Calculations on rhombohedral BeHfO₃ in R3̄c with PBE0 yield a formation enthalpy of -3.21 eV per atom. Calculations on Zn2GaSe2 in Pmm2 with r²SCAN+rVV10 yield a formation enthalpy of -0.57 eV per atom. Calculations on orthorhombic BiIN₂Th in Cmcm with r²SCAN+rVV10 yield a formation enthalpy of -1.02 eV per atom. Calculations on orthorhombic FeLiMnO₃ in C222 with r²SCAN+U yield a formation enthalpy of -1.93 eV per atom. With r2SCAN meta-GGA, we obtain for K2FeO4 in C2/m a formation enthalpy of -1.54 eV per atom. In the lab, K2FeO4 (Pnma) shows a formation enthalpy of -1027 kJ/mol. With r2SCAN meta-GGA, we obtain for InN in F-43m a formation enthalpy of -0.09 eV per atom. In the lab, InN (wurtzite, P63mc) shows a formation enthalpy of -21 kJ/mol (298 K). With r²SCAN+rVV10, we obtain for orthorhombic Bi₃Cs₃Mg₂Zn in Cmme a formation enthalpy of -0.54 eV per atom. With r²SCAN+U, we obtain for cubic Co₂F₆Rb in F4̄3m a formation enthalpy of -2.42 eV per atom. With r²SCAN+U, we obtain for orthorhombic Ni₈O₉ in Immm a formation enthalpy of -1.09 eV per atom. With DFT (PBE), we obtain for orthorhombic Pd₅Sn₃ in Pbam a formation enthalpy of -0.47 eV per atom. With r2SCAN meta-GGA, we obtain for orthorhombic CsF₄Mo in Immm a formation enthalpy of -2.82 eV per atom. With r²SCAN+rVV10, we obtain for Cs2KZn3As3 in P-6m2 a formation enthalpy of -0.58 eV per atom.